1. initially clean InP(110) after adsorption of 4.1 O atoms per nm², cell area 1.47 nm²: r2SCAN+rVV10 (remark: a rebuilt layer, which a real surface needn't reach) mean net atomic charge (Bader) before modification, surface P that gains 3 added O neighbors -0.82 e, q_P from Bader analysis, averaged over surface P with 3 bonded added O, after modification 2.94 e
2. Al3Sc (No. 221), L1_2, 2 GPa constant triaxial tension, additional tensile load along [111], other stress components relaxed, stress and strain referenced to the state under hydrostatic tension: GGA-PBEsol tensile stress (true) at 15% extension 13.5 GPa, tensile stress (true) at 17.5% extension 13.9 GPa, tensile stress (true) at 20% extension 14.0 GPa, tensile stress (true) at 22.5% extension 14.0 GPa, tensile stress (true) at 25% extension 14.0 GPa, tensile stress (true) at 27.5% extension 13.9 GPa
3. surface reaction BH3* → BH2* + H* over Ru(0001) at a Me-amd coverage of 3.1 per nm², 1.59 nm² cell, Me-amd: N,N'-dimethylacetamidinate: harmonic transition-state theory on optB88-vdW//rev-vdW-DF2 (remark: the same calculation in rev-vdW-DF2 missed its lab check on clean surfaces' barriers) log10 k_f(200 °C) in s⁻¹ 11.8, log10 k_f(300 °C) in s⁻¹ 12.1, log10 k_f(400 °C) in s⁻¹ 12.3, 300 °C reverse rate constant per site at unit coverages, log10(k/s⁻¹) 11.4
4. zinc blende AlAs, Sc at the Al position, charge 0, atom: Al with 4 As at 2.45 to 2.46 Å, 4.1 Å from the defect: r²SCAN ground-state Bader charge of Al 1.99 e, change in Al Bader charge relative to the perfect crystal 0.00 e
5. gaseous La(OAc)3, name: tris(acetato)lanthanum: ωB97M-V//ωB97X-D3(BJ) (remark: not checked against measurements; the ion is at best metastable) adiabatic EA -0.20 eV, VDE (anion) 0.50 eV
6. CHCHCCH(O)CH2CH2CC* + O* → CCHCCH(O)CH2CH2CC* + OH* on Ir(100): optB88-vdW//rev-vdW-DF2 (remark: not checked against measurements) reaction energy for separately adsorbed reactants and products 0.34 eV
7. HfO2 (No. 29), Sc at the Hf position neighboring interstitial H, charge -1, spin 1/2, about C1 symmetry, nucleus: Hf with 7 O at 2.05 to 2.22 Å, 4.68 Å from the atom with the most spin: DD-PBE0 on HSE06 geometries (remark: hardly checked against measurements for such a metal; this charge is never the stable one; the electron may be partly the host's own; the orbital term is left out, and may be large; the isotropic part lacks core polarization) Hf-177 isotropic HFCC 32.6 MHz, dipolar ¹⁷⁷Hf hyperfine coupling constant T (A∥ = a_iso + 2T) 0.90 MHz
8. La interstitial in a-MgAl2O4, q = +3, mean over supercells: r²SCAN (remark: a learned potential made the glass) Q_Bader(La) at the saddle point of the migration path 2.09 e, transition-state total magnetic moment for migration 0.0 μB, nearest-neighbor distance of La at the transition state of migration 2.22 angstrom, strain energy of the glass at the transition state of migration 7.66 eV
9. reaction Hf(NH3)(Cp)* → Hf(Cp)* + NH3* on Hf/N-terminated HfN(100): optB88-vdW//rev-vdW-DF2 (remark: this method puts whole depositions too far uphill) reaction energy for separately adsorbed reactants and products -0.28 eV
10. the reaction Al(C2H5)2(Cp)* → Al(C2H5)2* + (Cp)* on Al-terminated RuAl(100): harmonic transition-state theory on r2SCAN+rVV10//rev-vdW-DF2 (remark: the same calculation in rev-vdW-DF2 missed its lab check on barriers; an adsorbate's ring lies on the surface, and has nearly left its metal) log10 k_f(200 °C) in s⁻¹ 9.4, log10 k_f(300 °C) in s⁻¹ 10.1, log10 k_f(400 °C) in s⁻¹ 10.6
11. non-crystalline In–Ga–Zn oxide with [In]:[Ga]:[Zn] = 3:1:2, O atom (bonded to 3 In and 1 Zn; 2.47 Å from the defect) at interstitial H (charge -1; as H on metal; nearest metals Zn at 1.7 Å, In at 1.9 Å, In at 2.2 Å, In at 2.8 Å and In at 3.2 Å): HSE06 on r2SCAN geometries (remark: such values missed their lab check; a learned potential made the glass; usually not the lowest form at this charge; the sign means little, as η is near 1) C_Q(¹⁷O) -2.30 MHz
12. antiparallel bilayer of GaSe-type AlSe on HfSe2 in AbC CbbC stacking, site letters run upward, cations lowercase and anions uppercase, layers constrained to equal in-plane lattice constants: optB86b-vdW (remark: not checked against measurements) change in electrostatic potential from the bottom vacuum to the top vacuum 143.4 mV